Calculations on tetragonal O5Pr2S2Ti2 in I4/mmm with PBEsol+SOC yield a maximum site-projected spin moment of 1.764 μB and a largest magnitude of the atomic orbital moment μL of 1.658 μB.

With mBEEF, we obtain for tetragonal AgSc4Zr in P4/mmm a calculated VBM–CBM gap of 0.00 eV.